Compound  Symmetry  System  Theory  WF [eV]
WGeSi  I4mm  (100) surface, 6.6 Å film  DFT-LDA  4.8